{"compound": "monoclinic KAuCl2", "space_group": "#12", "method": "AM05", "direction-averaged optical dielectric constant": 2.399, "long-wavelength refractive index n∞ averaged over polarisation directions": 1.549}
{"compound": "orthorhombic ordered Hg0.8Zn0.2Se0.4Te0.6", "space_group": "#44", "system": "[001], [010] shear strain component = +1.5%", "method": "PET-OMAD-S (machine-learned potential)", "remark": "without LO-TO splitting", "top zone-centre optical mode [1/cm]": 183}
{"compound": "LaY4Cd", "space_group": "P4/mmm", "method": "DFT (PBEsol)", "ρ(300 K) [μΩ-cm]": 98}
{"compound": "monoclinic ordered Ba0.5Sr0.5LuSe3", "space_group": "#8", "method": "MACE-MPA-0+D3(BJ) (machine-learned potential)", "remark": "without LO-TO splitting", "top zone-centre optical mode [1/cm]": 226}